With DFT (PBEsol), we obtain for LaMn₄Si₄Y [#65] a longitudinal acoustic velocity (polycrystalline average) of 6.231 km s⁻¹, a polycrystalline shear wave velocity of 3.502 km s⁻¹ and a ΘD (elastic) of 462.4 K.
With DFT (PBEsol), we obtain for As₃Ba₂Pd₄Sb [#115] a N(E) within ~0.2 eV of EF of 0.573 states/eV per atom.